rev-vdW-DF2//r²SCAN+rVV10 gives the reaction Si-H* + HfCl4 → Si-HfCl3* + HCl on Si(100)-2×1 fully covered by H–Si–Si–NH$_{2}$ dimers with the same orientation along the row (1.18 nm² supercell) (remark: not checked against measurements) an adsorbed-product state energy with respect to the isolated reactants of 0.42 eV, a ΔE$_{rxn}$ (separated reactants → separated products) of 0.77 eV, an overall energy change from isolated reactants to isolated products (with annealing of the surface) of 0.62 eV and an E$_{des}$ of the gaseous product of 0.35 eV.
r²SCAN+rVV10 gives the reaction [C4H10N]* + MoO2Cl2 → Cl* + [C4H10N]MoO2Cl* at a full inhibitor layer of butylamine (bound by BuNH2 → C4H10N* + ½ H2; 5.6 per nm²), less one molecule per cell, on pristine (100) surface of TiN (1.78 nm² supercell) (remark: not checked against measurements; in the adsorbed product the ligand only bridges to the surface) an adsorbed-product state energy with respect to the isolated reactants of -4.79 eV.